Cs₂HfF₆ [P3̄m1] was studied in r²SCAN, where its centre of the filled Cs p states equals -3.83 eV. Within QSGW, K₃CuC₄ [R3̄m] is found to have a calculated band gap of 6.2 eV. Within r²SCAN, Sc2Mn3Rh [P63/mmc] is found to have a magnetic moment of 0.4 μB per atom. Pd3S4Cl2 [C2/m] was studied in r2SCAN+rVV10, where its energy above competing phases equals 18 meV/atom. Within r²SCAN, LuY₄Ag₂Au₃ [R3̄m] is found to have a magnetic moment of 0.0 μB per atom. BaCoO₂ [I4̄2d] was studied in r²SCAN, where its largest atomic moment equals 2.33 μB, its magnetisation equals 0.00 T and its lead of parallel spins over the best other order equals -29 meV per magnetic atom. Within r²SCAN, CsCu₂I₂Br [Cmcm] is found to have a density of 4.85 g/cm³, an energy above competing phases of 24 meV/atom and a cohesive energy of 2.84 eV/atom. La₂CoOs₃B₄ [C2] was studied in r²SCAN, where its volume equals 15 Å³ per atom.